Calculated properties

InAlS2Se in Cmc21, No. 36, +3% biaxial strain in the (010) plane
functional: HSE06+D3
longest Al–neighbour distance in the first coordination sphere: 2.435 Å
strain along the (010) plane normal: -2.449 %

Ta2IrAl5 in C2/m, +1.2% uniaxial strain along [010]
functional: r2SCAN
longest Al–neighbour distance in the first coordination sphere: 2.839 Å
mean transverse strain ε_trans: -0.294 %